First-principles data

r²SCAN predicts that a sheet of TiSnS2Se2 has an avg. NN distance rNN of 2.539 Å, a geometric thickness (center to center of the outermost atoms) of 3.183 Å, a lattice parameter a of 3.608 Å, a b-axis length of 6.427 Å and an average of the 6 shortest interatomic distances from the Ti site of 2.512 Å.
GGA-PBE gives CN3Zr4 (Cmmm, #65) (+1.5% (001) biaxial strain, out-of-plane dimension fixed) an avg. NN distance rNN of 2.325 Å, a d_min(N–first shell) of 2.331 Å and a maximum distance from N to its first-shell neighbors of 2.373 Å.
GGA-PBE predicts that CdH8Mg2Sr (P-3m1, #164) has an avg. NN distance rNN of 1.982 Å and an average of the 6 shortest interatomic distances from the Cd site of 1.966 Å.
PBE+D3(BJ) gives ordered GeS1.75Se0.25 (P3m1, #156) (fixed Sn4S7Se cell) an avg. NN distance rNN of 2.520 Å and an average of the 6 shortest interatomic distances from the Ge site of 2.523 Å.
GGA-PBEsol predicts that Si2As3PO14 (P1) (+2% biaxial strain in the (001) plane, other dimensions held) has an avg. NN distance rNN of 1.667 Å, a d_min(Si–first shell) of 1.775 Å and a maximum distance from Si to its first-shell neighbors of 1.850 Å.
r²SCAN predicts that Ag2As2HgS6Zn (P1, #1) (fixed Ag2CdHgAs2S6 cell) has an avg. NN distance rNN of 2.351 Å and an average of the 4 shortest interatomic distances from the Zn site of 2.391 Å.
GGA-PBEsol predicts that FO2Ta (P4/mmm, #123) (+1.5% axial strain along [110] at fixed cross-section) has an avg. NN distance rNN of 1.967 Å, a d_min(O–first shell) of 1.946 Å and a maximum distance from O to its first-shell neighbors of 1.946 Å.
r²SCAN gives ordered GaP0.5As0.5 (Cm, #8) (fixed In2PAs cell) an avg. NN distance rNN of 2.579 Å and an average of the 4 shortest interatomic distances from the Ga site of 2.601 Å.